Task: estimate the r2SCAN result for Sr3WN4 (Pmn21).
Answer: second-order elastic constant C<sub>44</sub> 38.7 GPa, second-order elastic constant C<sub>55</sub> 41.5 GPa and second-order elastic constant C<sub>66</sub> 3.9 GPa

Task: estimate the r2SCAN result for Nb<sub>3</sub>Zn (Pm-3m, no. 221).
Answer: electronic DOS at the Fermi energy 1.34 per eV per atom